We ran rev-vdW-DF2 on Al(C2H5)3 on Al/Sc-terminated Al3Sc(111) with 10.3 preadsorbed Sc atoms per nm² (slab area 1.16 × 10⁻¹⁴ cm² per cell) (remark: the surface itself rearranges) and found that its nearest-neighbour Al_ads–Sc_surf distance is 2.75 angstrom, its nearest-neighbour C_ads–Sc_surf distance is 2.33 angstrom, its nearest-neighbour H_ads–Sc_surf distance is 2.26 angstrom, its Al–C bond length in the adsorbate is 2.18 angstrom and its intramolecular C–C bond length of the adsorbed species is 1.53 angstrom.